At the rev-vdW-DF2 level, Mo((CH₃)₃CN)2Cl₂(ads) → Mo(CH₃C(CH₂)(CH₃)N)((CH₃)₃CN)Cl₂(ads) + H(ads) on the Mo(110) surface precovered with 14.3 Al atoms per nm² (1.75 nm² cell) (remark: this method missed its lab check on clean surfaces' barriers; the clean surface was searched harder than the layer) shows a change in apparent activation energy relative to the clean surface, both measured from the gas phase of 3.22 eV.
According to r2SCAN+rVV10//rev-vdW-DF2, H transfer from adsorbed CH₃OH to the surface, leaving adsorbed CH₃O, on Ir(211) already bearing 1.6 MeCp ligands per square nanometer (1.82 nm² cell) (remark: the same calculation in rev-vdW-DF2 missed its lab check on clean surfaces' barriers; the clean surface's cell may differ in width) has a change in apparent activation energy relative to the clean surface, both measured from the gas phase of 0.02 eV.
According to RPBE//rev-vdW-DF2, the CH₃CH₂OH* → CH₃CH₂O* + H* step on the (0001) facet of Ru precovered with 2.9 TMM per nm² (1.02 nm² cell, tmm: trimethylenemethane) (remark: it binds differently on the clean surface) has a change in apparent activation energy relative to the clean surface, both measured from the gas phase of 0.90 eV.
At the optB88-vdW//rev-vdW-DF2 level, the reaction Rh(CH2CHCHCH2)(Cp)* + O* → Rh(cyclo[CCHCHCHCH])(CH2CHCHCH2)* + OH* on Rh(211) precovered with 7.9 O per nm² (1.78 nm² cell) (remark: the same calculation in rev-vdW-DF2 missed its lab check on clean surfaces' barriers; the barrier may be too high, as the path starts above the reactants' lowest state; the surface itself rearranges; the layer rearranges into a higher form than its reference, and a lower one may exist; the clean surface's cell may differ in width; it binds differently on the clean surface) shows a change in apparent activation energy relative to the clean surface, both measured from the gas phase of 2.78 eV.
At the optB88-vdW//rev-vdW-DF2 level, the reaction Ti(N(CH3)2)3(Cp)* → Ti(cyclo[CCHCHCHCH])(N(CH3)2)3* + H* on Si-terminated C54-TiSi2(111) precovered with 2.8 (Cp) per nm² (1.82 nm² cell) (remark: the same calculation in rev-vdW-DF2 missed its lab check on clean surfaces' barriers; the clean surface was searched harder than the layer; it binds differently on the clean surface) shows a change in apparent activation energy relative to the clean surface, both measured from the gas phase of 0.87 eV.
According to r2SCAN+rVV10//rev-vdW-DF2, the reaction ScCp3* → Sc(cyclo[CCHCHCHCH])Cp2* + H* on Al/Sc-terminated Al3Sc(111) precovered with 3.4 C2H5 per nm² (2.03 nm² cell) (remark: the same calculation in rev-vdW-DF2 missed its lab check on clean surfaces' barriers; the surface itself rearranges; the layer rearranges into a higher form than its reference, and a lower one may exist) has a change in apparent activation energy relative to the clean surface, both measured from the gas phase of 0.53 eV.